compound & symmetry & system & theory & remark & energy relative to the P-3m1 order with 29% unlike pairs [meV/atom] \\
\hline
Sc2Pb2Se5 & P3m1 & P3m1 order with 29% unlike pairs & WC & doubtful: it includes the strain energy of another functional's geometry & 58.23 \\
Ge2V2Te5 & P-3m1 & P-3m1 order with 0% unlike pairs & r2SCAN+rVV10 & doubtful: it includes the strain energy of another functional's geometry & -8.833 \\